Calculated properties

compound, symmetry, method, atomic volume [Å^3/atom]
chalcopyrite magnesium silicon nitride, "I-42d, #122", DFT-LDA, 10.4
rhombohedral Ga₂ZnGeO₆, "R3, #146", optB86b-vdW, 10.0
orthorhombic KHfF₅, "Immm, #71", DFT-LDA, 18.4
LaYTl2Te3S, Pm, r2SCAN meta-GGA, 34.9
cubic Sc₃Ga, "Pm-3m, #221", mBEEF, 21.4
monoclinic Pb₂Cd₂Se₃Te, "Pm, #6", SevenNet-l3i5 (machine-learned potential), 36.8
CsInTe, P3m1, SevenNet-0 (machine-learned potential), 47.9
cubic ScAuZnAl, "F-43m, #216", DFT (PBEsol), 16.6